- interstitial H near the interface of SiO2 on the polar faces of 4H-SiC (model 3), 4.7 Å into the 4H-SiC from interface 2, the C face, (000-1), of 4H-SiC against SiO2, bonded to 1 C at charge +1, bonded to 3 Si at charge -1: TASK (remark: one site in one model; the same calculation in HSE06 missed its lab check) position of the +1/-1 charge transition level relative to the valence-band maximum of 4H-SiC 1.55 eV